Simulation summary

CaMnFeAs2 (space group I-4m2, tetragonal) | PBEsol | volume 17 Å^3/atom
BaAlAsO3F2 (space group P-62c, hexagonal) | SevenNet-l3i5 (machine-learned potential) | volume 15 Å^3/atom